compound & space group & case & method & surface energy σ [J/m²] \\
\hline
TaRuPd$_{2}$ (001) & P4/mmm & - & r2SCAN & 2.3 \\
Mg$_{2}$Ti$_{3}$O$_{8}$ (10$\bar{1}$2) & P6$_{3}$mc & - & r2SCAN & 1.2 \\
Pd5Pt5In2 & C2/m & (10-1) surface & r2SCAN & 1.6 \\
Li$_{4}$Pd$_{3}$Ga (10$\bar{1}$1) & R$\bar{3}$m & - & r2SCAN & 0.9 \\
CsBaI$_{3}$ (001) & Cmcm & - & r2SCAN+rVV10 & 0.2 \\
TiNb$_{3}$Sn$_{2}$C$_{2}$ (10$\bar{1}$1) & P3m1 & - & r2SCAN & 1.7 \\
Tb$_{4}$CuS$_{3}$ (01$\bar{1}$5) & R$\bar{3}$m & - & r2SCAN & 0.9 \\
ordered Ta$_{0.5}$Nb$_{0.5}$Tc (110) & Fm$\bar{3}$m & - & r2SCAN & 3.1 \\
Fe$_{5}$Co$_{4}$Ge (201) & C2/m & - & r2SCAN & 2.4 \\
Mn$_{2}$CoAl$_{2}$B$_{2}$ (111) & Cmmm & - & r2SCAN & 2.1 \\
211 MAX phase Hf$_{2}$AlC (20$\bar{2}$1) & - & - & r2SCAN & 2.1 \\
YCu$_{2}$Ga$_{3}$ (010) & C2/m & - & r2SCAN+rVV10 & 1.5 \\